Calculated properties

With DFT (LDA), we obtain for the (101) surface of Ni2B (space group I4/mcm) (6.5 Å film) (remark: doubtful: it includes the strain energy of another functional's geometry) a surface energy per unit area of 3.0 J/m². Calculations on a (100) slab of ScNbO₄ (space group Pmn2₁, #31) (film thickness 8.5 Å) with DFT-PBE yield a valence band maximum below the vacuum level of 5.8 eV.